DFT results

| formula | symmetry | functional | result | measured |
|---|---|---|---|---|
| CsCl-type AuCs | - | DFT (PBE) | lattice parameter along the a axis 4.372 Å; crystal density 6.556 g/cm3; average distance from each atom to its closest neighbor 3.786 Å; shortest Cs–neighbor distance in the first coordination shell 3.786 Å; maximum distance from Cs to its first-shell neighbors 3.786 Å | a = 4.262 Å (CsCl type), density = 7.065 g/cm³ (CsCl type) |
| ScBiO<sub>3</sub> | No. 156 | DFT-LDA | calculated E<sub>gap</sub> 1.43 eV | - |